Computed values

[r2SCANh] InScN2 (space group R-3m): calculated minimum vertical band gap = 3.471 eV
[rev-vdW-DF2] BiSbTe3 (space group R3m) (remark: doubtful: the gap is so narrow that the bands may be crossed or inverted): calculated minimum vertical band gap = 0.051 eV